[DFT-LDA] MgTi2C (#194): theoretical band gap = 0.00 eV